Computed values

Task: estimate the DFT-HSE06 result for monoclinic (P21/c) Hf0.5Zr0.5O2 with Pr on 6.25% of the cation sites and compensating vacancies on 1.56% of the O sites (stress-free, one quasi-random Hf15Zr15Pr2O63 cell) (remark: not checked against measurements).
Answer: pseudocubic lattice parameter, shortest axis 5.176 Å, intermediate pseudocubic lattice parameter 5.215 Å and longest pseudocubic lattice parameter 5.345 Å

Task: estimate the DFT (LDA) result for Gd-doped antipolar orthorhombic Pbca HfO2 with 6.25% Gd on the cation sites and 1.56% charge-compensating O vacancies on the O sites (epitaxial constraint: polar phase (111), biaxial strain +3%, orientation of lowest energy for this phase, 1 SQS, Hf30Gd2O63) (remark: not checked against measurements).
Answer: pseudocubic lattice parameter, shortest axis 5.075 Å, intermediate pseudocubic lattice parameter 5.082 Å and longest pseudocubic lattice parameter 5.236 Å

Q: What does DFT-r2SCAN give for P42/nmc tetragonal Hf0.5Zr0.5O2 containing 6.25% magnesium and 6.25% tungsten on the metal sites (0 GPa, Hf14Zr14Mg2W2O64 quasirandom supercell, single configuration) (remark: not checked against measurements; the tetragonal cell is distorted, and is tetragonal only on average)?
A: The pseudocubic lattice parameter, shortest axis is 5.067 Å, the intermediate pseudocubic lattice parameter is 5.073 Å and the longest pseudocubic lattice parameter is 5.273 Å.

Q: What does DFT-PBEsol give for Al-doped antipolar orthorhombic Pbca Hf0.5Zr0.5O2 with 6.25% Al on the cation sites and 1.56% charge-compensating O vacancies on the O sites (epitaxial constraint: polar phase (001), biaxial strain +1%, orientation of lowest energy for this phase, 1 SQS, Hf15Zr15Al2O63) (remark: not checked against measurements)?
A: The pseudocubic lattice parameter, shortest axis is 4.954 Å, the intermediate pseudocubic lattice parameter is 5.065 Å and the longest pseudocubic lattice parameter is 5.283 Å.

Task: estimate the DFT-PBEsol result for polar orthorhombic (Pca21) ZrO2 (coherent with the (101) plane of the polar phase at 0% biaxial strain, in its own most stable orientation) (remark: not checked against measurements).
Answer: pseudocubic lattice parameter, shortest axis 5.051 Å, intermediate pseudocubic lattice parameter 5.070 Å and longest pseudocubic lattice parameter 5.256 Å

Task: estimate the r2SCAN+rVV10 result for the antipolar Pbca phase of Hf0.5Zr0.5O2 with Zn and W substituted on 6.25% and 6.25% of the cation sites, respectively (0 GPa, Hf14Zr14Zn2W2O64 quasirandom supercell, single configuration) (remark: not checked against measurements).
Answer: pseudocubic lattice parameter, shortest axis 4.992 Å, intermediate pseudocubic lattice parameter 5.055 Å and longest pseudocubic lattice parameter 5.217 Å

Task: estimate the DFT-r2SCAN result for tetragonal (P42/nmc) ZrO2 with Sr on 6.25% of the cation sites and W on 6.25% of the cation sites (stress-free, one quasi-random Zr28Sr2W2O64 cell) (remark: not checked against measurements).
Answer: pseudocubic lattice parameter, shortest axis 5.125 Å, intermediate pseudocubic lattice parameter 5.129 Å and longest pseudocubic lattice parameter 5.296 Å

Q: What does DFT-PBEsol give for Ba-doped antipolar orthorhombic Pbca Hf0.5Zr0.5O2 with 3.12% Ba on the cation sites and 1.56% charge-compensating O vacancies on the O sites (epitaxial constraint: polar phase (111), biaxial strain 0%, orientation of lowest energy for this phase, 1 SQS, Zr16Hf15BaO63) (remark: not checked against measurements)?
A: The pseudocubic lattice parameter, shortest axis is 5.026 Å, the intermediate pseudocubic lattice parameter is 5.093 Å and the longest pseudocubic lattice parameter is 5.260 Å.

Q: What does r2SCAN+rVV10 give for Mg-doped antipolar orthorhombic Pbca Hf0.5Zr0.5O2 with 6.25% Mg on the cation sites and 3.12% charge-compensating O vacancies on the O sites (epitaxial constraint: polar phase (111), biaxial strain +2%, orientation of lowest energy for this phase, 1 SQS, Hf15Zr15Mg2O62) (remark: not checked against measurements)?
A: The pseudocubic lattice parameter, shortest axis is 5.053 Å, the intermediate pseudocubic lattice parameter is 5.129 Å and the longest pseudocubic lattice parameter is 5.250 Å.

Q: What does r2SCAN+rVV10 give for polar Pca2₁ Hf0.5Zr0.5O2 containing Lu on 6.25% of cation sites together with compensating O-site vacancies on 1.56% of O sites (epitaxial constraint: polar phase (001), biaxial strain +2%, orientation of lowest energy for this phase, 1 SQS, Hf15Zr15Lu2O63) (remark: not checked against measurements)?
A: The pseudocubic lattice parameter, shortest axis is 4.993 Å, the intermediate pseudocubic lattice parameter is 5.152 Å and the longest pseudocubic lattice parameter is 5.360 Å.

Q: What does r2SCAN+rVV10 give for polar Pca2₁ HfO2 containing Sr on 6.25% of cation sites together with compensating O-site vacancies on 3.12% of O sites (epitaxial constraint: polar phase (001), biaxial strain +2%, orientation of lowest energy for this phase, 1 SQS, Hf30Sr2O62) (remark: not checked against measurements)?
A: The pseudocubic lattice parameter, shortest axis is 4.976 Å, the intermediate pseudocubic lattice parameter is 5.122 Å and the longest pseudocubic lattice parameter is 5.363 Å.

Task: estimate the DFT-HSE06 result for monoclinic (P21/c) HfO2 with La on 12.5% of the cation sites and F on 6.25% of the anion sites (stress-free, one quasi-random Hf28La4O60F4 cell) (remark: not checked against measurements).
Answer: pseudocubic lattice parameter, shortest axis 5.221 Å, intermediate pseudocubic lattice parameter 5.239 Å and longest pseudocubic lattice parameter 5.391 Å

Task: estimate the r2SCAN+rVV10 result for Ca-doped antipolar orthorhombic Pbca Hf0.75Zr0.25O2 with 6.25% Ca on the cation sites and 3.12% charge-compensating O vacancies on the O sites (0 GPa, Hf23Zr7Ca2O62 quasirandom supercell, single configuration) (remark: not checked against measurements).
Answer: pseudocubic lattice parameter, shortest axis 5.001 Å, intermediate pseudocubic lattice parameter 5.095 Å and longest pseudocubic lattice parameter 5.247 Å

Task: estimate the r2SCAN+rVV10 result for the antipolar Pbca phase of HfO2 with Sc and V substituted on 3.12% and 3.12% of the cation sites, respectively (0 GPa, Hf30ScVO64 quasirandom supercell, single configuration) (remark: not checked against measurements).
Answer: pseudocubic lattice parameter, shortest axis 4.978 Å, intermediate pseudocubic lattice parameter 5.039 Å and longest pseudocubic lattice parameter 5.208 Å

Q: What does DFT-PBEsol give for polar orthorhombic (Pca21) HfO2 with Y on 6.25% of the cation sites and compensating vacancies on 1.56% of the O sites (clamped to the polar phase's (001) plane at +1% biaxial strain, in its own lowest orientation, one quasi-random Hf30Y2O63 cell) (remark: not checked against measurements)?
A: The pseudocubic lattice parameter, shortest axis is 5.010 Å, the intermediate pseudocubic lattice parameter is 5.083 Å and the longest pseudocubic lattice parameter is 5.293 Å.

Task: estimate the DFT (LDA) result for the antipolar Pbca phase of HfO2 with Y and P substituted on 6.25% and 6.25% of the cation sites, respectively (0 GPa, Hf28Y2P2O64 quasirandom supercell, single configuration) (remark: not checked against measurements).
Answer: pseudocubic lattice parameter, shortest axis 5.017 Å, intermediate pseudocubic lattice parameter 5.027 Å and longest pseudocubic lattice parameter 5.171 Å

Q: What does DFT-HSE06 give for Hf0.75Zr0.25O2 in the tetragonal P42/nmc phase with 6.25% silicon substitution on the cation sublattice (0 GPa, Hf23Zr7Si2O64 quasirandom supercell, single configuration) (remark: not checked against measurements; the tetragonal cell is distorted, and is tetragonal only on average)?
A: The pseudocubic lattice parameter, shortest axis is 5.043 Å, the intermediate pseudocubic lattice parameter is 5.058 Å and the longest pseudocubic lattice parameter is 5.206 Å.

Q: What does r2SCAN+rVV10 give for Al,Cl-codoped t-ZrO2 (P42/nmc) with 3.12% Al on the cation sublattice and 1.56% Cl on the anion sublattice (0 GPa, Zr31AlO63Cl quasirandom supercell, single configuration) (remark: not checked against measurements)?
A: The pseudocubic lattice parameter, shortest axis is 5.091 Å, the intermediate pseudocubic lattice parameter is 5.091 Å and the longest pseudocubic lattice parameter is 5.224 Å.

Q: What does DFT-r2SCAN give for tetragonal (P42/nmc) HfO2 with S on 6.25% of the anion sites (fully relaxed Hf32O60S4 supercell) (remark: not checked against measurements; the tetragonal cell is distorted, and is tetragonal only on average)?
A: The pseudocubic lattice parameter, shortest axis is 5.151 Å, the intermediate pseudocubic lattice parameter is 5.159 Å and the longest pseudocubic lattice parameter is 5.308 Å.

Q: What does DFT-r2SCAN give for m-phase ZrO2 (P21/c) containing zinc at 6.25% and tungsten at 6.25% of all cations (0 GPa, Zr28Zn2W2O64 quasirandom supercell, single configuration) (remark: not checked against measurements)?
A: The pseudocubic lattice parameter, shortest axis is 5.136 Å, the intermediate pseudocubic lattice parameter is 5.200 Å and the longest pseudocubic lattice parameter is 5.318 Å.

Task: estimate the DFT-HSE06 result for monoclinic (P21/c) HfO2 with La on 6.25% of the cation sites and compensating vacancies on 1.56% of the O sites, with the dopants filling adjacent cation planes in turn, normal to the polar phase's b axis (stress-free, Hf30La2O63 cell) (remark: not checked against measurements).
Answer: pseudocubic lattice parameter, shortest axis 5.158 Å, intermediate pseudocubic lattice parameter 5.210 Å and longest pseudocubic lattice parameter 5.322 Å

Task: estimate the r2SCAN+rVV10 result for Ga-doped antipolar orthorhombic Pbca ZrO2 with 12.5% Ga on the cation sites and 3.12% charge-compensating O vacancies on the O sites (epitaxial constraint: polar phase (111), biaxial strain +2%, orientation of lowest energy for this phase, 1 SQS, Zr28Ga4O62) (remark: not checked against measurements).
Answer: pseudocubic lattice parameter, shortest axis 5.061 Å, intermediate pseudocubic lattice parameter 5.121 Å and longest pseudocubic lattice parameter 5.262 Å

Q: What does DFT-PBEsol give for polar Pca2₁ ZrO2 containing Be on 3.12% of cation sites together with compensating O-site vacancies on 1.56% of O sites (epitaxial constraint: polar phase (001), biaxial strain -2%, orientation of lowest energy for this phase, 1 SQS, Zr31BeO63) (remark: not checked against measurements)?
A: The pseudocubic lattice parameter, shortest axis is 4.967 Å, the intermediate pseudocubic lattice parameter is 5.148 Å and the longest pseudocubic lattice parameter is 5.253 Å.

Q: What does r2SCAN+rVV10 give for the P21/c monoclinic phase of Hf0.5Zr0.5O2 with K dopants at 6.25% of cation sites and charge-neutralizing O vacancies at 4.69% of sites (0 GPa, Hf15Zr15K2O61 quasirandom supercell, single configuration) (remark: not checked against measurements)?
A: The pseudocubic lattice parameter, shortest axis is 5.106 Å, the intermediate pseudocubic lattice parameter is 5.224 Å and the longest pseudocubic lattice parameter is 5.304 Å.